DFT results

[r2SCAN, with faces that a learned potential relaxed and DFT didn't] Ba2VS4 in P21/m: formation energy of a 5 nm nanoparticle from MLIP-relaxed slabs (no DFT relaxation) = -1.789 eV atom⁻¹
[r2SCAN, with faces that a learned potential relaxed and DFT didn't] Al₄C₅Ta₂ in R3̄m: formation energy of a 5 nm nanoparticle from MLIP-relaxed slabs (no DFT relaxation) = -0.178 eV atom⁻¹
[r2SCAN, with faces that a learned potential relaxed and DFT didn't] Ti6CSe2 in C2/m: formation energy of a 5 nm nanoparticle from MLIP-relaxed slabs (no DFT relaxation) = -0.648 eV atom⁻¹
[r2SCAN+rVV10, with faces that a learned potential relaxed and DFT didn't] SrPdGa3 in Cmcm, face: (0 1 0): formation energy of a 5 nm nanoparticle from MLIP-relaxed slabs (no DFT relaxation) = -0.491 eV atom⁻¹
[r2SCAN, with faces that a learned potential relaxed and DFT didn't] tantalum (Ta) in Im3̄m: formation energy of a 5 nm nanoparticle from MLIP-relaxed slabs (no DFT relaxation) = 0.405 eV atom⁻¹
[r2SCAN+rVV10, with faces that a learned potential relaxed and DFT didn't] Cu₄Sn₄Y₃ in Immm: formation energy of a 5 nm nanoparticle from MLIP-relaxed slabs (no DFT relaxation) = -0.381 eV atom⁻¹
[r2SCAN, with faces that a learned potential relaxed and DFT didn't] Au₂BaS₂ in I4₁/amd, face: (0 0 1): formation energy of a 5 nm nanoparticle from MLIP-relaxed slabs (no DFT relaxation) = -0.971 eV atom⁻¹
[r2SCAN, with faces that a learned potential relaxed and DFT didn't] alpha-strontium metasilicate: formation energy of a 5 nm nanoparticle from MLIP-relaxed slabs (no DFT relaxation) = -3.154 eV atom⁻¹
[r2SCAN+rVV10, with faces that a learned potential relaxed and DFT didn't] InS₂Ta in P6̄m2: formation energy of a 5 nm nanoparticle from MLIP-relaxed slabs (no DFT relaxation) = -0.871 eV atom⁻¹
[r2SCAN+U, with faces that a learned potential relaxed and DFT didn't] CaNiP2O7 in P-1: formation energy of a 5 nm nanoparticle from MLIP-relaxed slabs (no DFT relaxation) = -2.538 eV atom⁻¹
[r2SCAN, with faces that a learned potential relaxed and DFT didn't] Ba₂MgO₃ in C2/c: formation energy of a 5 nm nanoparticle from MLIP-relaxed slabs (no DFT relaxation) = -2.676 eV atom⁻¹
[r2SCAN, with faces that a learned potential relaxed and DFT didn't] Ba₂Se₃Zn in Pnma: formation energy of a 5 nm nanoparticle from MLIP-relaxed slabs (no DFT relaxation) = -1.745 eV atom⁻¹
[r2SCAN+rVV10, with faces that a learned potential relaxed and DFT didn't] Bi₂OSr₃ in Cmcm: formation energy of a 5 nm nanoparticle from MLIP-relaxed slabs (no DFT relaxation) = -1.518 eV atom⁻¹
[r2SCAN, with faces that a learned potential relaxed and DFT didn't] Ba₃N₄W in Pbca, face: (1 0 2): formation energy of a 5 nm nanoparticle from MLIP-relaxed slabs (no DFT relaxation) = -0.997 eV atom⁻¹
[r2SCAN+rVV10, with faces that a learned potential relaxed and DFT didn't] ordered Ga₀.₅Al₀.₅Bi in I4̄2d: formation energy of a 5 nm nanoparticle from MLIP-relaxed slabs (no DFT relaxation) = 0.157 eV atom⁻¹
[r2SCAN+rVV10, with faces that a learned potential relaxed and DFT didn't] KO₆SrTa₂ in P4/mmm: formation energy of a 5 nm nanoparticle from MLIP-relaxed slabs (no DFT relaxation) = -2.984 eV atom⁻¹
[r2SCAN+U+rVV10, with faces that a learned potential relaxed and DFT didn't] FeNiO₅P in Pnma: formation energy of a 5 nm nanoparticle from MLIP-relaxed slabs (no DFT relaxation) = -1.878 eV atom⁻¹
[r2SCAN+rVV10, with faces that a learned potential relaxed and DFT didn't] Gd₃InO₆ in R3̄: formation energy of a 5 nm nanoparticle from MLIP-relaxed slabs (no DFT relaxation) = -3.135 eV atom⁻¹
[r2SCAN+U, with faces that a learned potential relaxed and DFT didn't] F₁₆Mn₇ in R3̄: formation energy of a 5 nm nanoparticle from MLIP-relaxed slabs (no DFT relaxation) = -2.813 eV atom⁻¹
[r2SCAN, with faces that a learned potential relaxed and DFT didn't] GaHf₅Sn₃ in P6₃/mcm: formation energy of a 5 nm nanoparticle from MLIP-relaxed slabs (no DFT relaxation) = -0.237 eV atom⁻¹
[r2SCAN, with faces that a learned potential relaxed and DFT didn't] Co2O(PO4) in I41/amd, face: (0 0 1): formation energy of a 5 nm nanoparticle from MLIP-relaxed slabs (no DFT relaxation) = -1.656 eV atom⁻¹
[r2SCAN+rVV10, with faces that a learned potential relaxed and DFT didn't] In4AsP3 in Amm2: formation energy of a 5 nm nanoparticle from MLIP-relaxed slabs (no DFT relaxation) = -0.169 eV atom⁻¹
[r2SCAN, with faces that a learned potential relaxed and DFT didn't] Cu₅LaSi₃ in Cmcm: formation energy of a 5 nm nanoparticle from MLIP-relaxed slabs (no DFT relaxation) = -0.163 eV atom⁻¹
[r2SCAN, with faces that a learned potential relaxed and DFT didn't] Fe2Co2Al7 in I4/mmm: formation energy of a 5 nm nanoparticle from MLIP-relaxed slabs (no DFT relaxation) = -0.146 eV atom⁻¹
[r2SCAN, with faces that a learned potential relaxed and DFT didn't] NZr₄ in Cmce: formation energy of a 5 nm nanoparticle from MLIP-relaxed slabs (no DFT relaxation) = -0.500 eV atom⁻¹
[r2SCAN, with faces that a learned potential relaxed and DFT didn't] low-temperature monoclinic bismuth phosphate: formation energy of a 5 nm nanoparticle from MLIP-relaxed slabs (no DFT relaxation) = -2.023 eV atom⁻¹